First-principles data

Q: What does HISS give for a vacancy–S defect pair (V<sub>O</sub>–S<sub>O</sub>) in monoclinic gallium oxide (at O sites with 3 Ga neighbors (average 1.91 Å) and 4 Ga neighbors (average 2.01 Å), spin moment 1 μB in the +3 charge state and 0 μB in the +2 charge state) (remark: one charge is never the lowest (negative U); the same atoms are lower as another defect; the pair isn't bound at some charges; this method missed its lab check)?
A: The transition level ε(3+/2+) measured from the VBM is 0.90 eV and the transition level ε(3+/2+) measured down from the CBM is 4.49 eV.

Task: estimate the DD-RSH-CAM result for a Ru interstitial (Ru<sub>i</sub>) in ordered Mg<sub>0.25</sub>Zn<sub>0.75</sub>Se (P-43m) (ordered phase of the alloy) (remark: a lower state may be missing; less sure for a partly filled d or f shell; this method missed its lab check).
Answer: transition level ε(2+/+) measured from the VBM 1.26 eV, transition level ε(2+/+) measured down from the CBM 2.12 eV, transition level ε(+/0) measured from the VBM 2.20 eV and transition level ε(+/0) measured down from the CBM 1.18 eV

Task: estimate the HISS result for Hf-site Zr (Zr<sub>Hf</sub>) in HfO<sub>2</sub> (hafnium oxide) (Pca2<sub>1</sub>) (net magnetization 0 μB (q = 0), 1 μB (q = -1)) (remark: the host itself traps this carrier about as well; this method missed its lab check).
Answer: transition level ε(0/-) measured from the VBM 6.37 eV and transition level ε(0/-) measured down from the CBM 0.60 eV

Q: What does HISS give for Mg on Zn's site next to a vacancy of O in wurtzite ZnO (P63mc) (net spin 0 μB at charge +2 and 1 μB at charge +1) (remark: one charge is never the lowest (negative U); the pair isn't bound at some charges; this method missed its lab check)?
A: The transition level ε(2+/+) measured from the VBM is 2.69 eV and the transition level ε(2+/+) measured down from the CBM is 0.78 eV.